Computed values

| crystal | case | functional | remark | log10 of the net turnover frequency in s⁻¹ at 150 °C, neglecting competing reactions | log10 of the net turnover frequency in s⁻¹ at 250 °C, neglecting competing reactions | log10 of the net turnover frequency in s⁻¹ at 350 °C, neglecting competing reactions | log10 of the net turnover frequency in s⁻¹ at 450 °C, neglecting competing reactions |
|---|---|---|---|---|---|---|---|
| methylated a-SiO2 slab modeling SiOCH, bearing 2.8 Si-CH3 groups and 1.4 OH groups per nm² | reaction AcOH → OAc* + H* (by O-H scission, opening one of the surface's Si-O bonds; AcOH = acetic acid), surface cell area 1.45 nm², p = 10 Pa | transition-state theory on HSE06-D3(BJ)//r²SCAN+rVV10 | r2SCAN+rVV10 missed its lab check on sticking probabilities; a lower, reacted state exists; one patch of a glass that a learned potential made; the product can fall back, so it assumes a further step that takes 1 s; the slab may have a lower form; with estimated vibrations | -14.5 | -14.5 | -14.5 | -14.4 |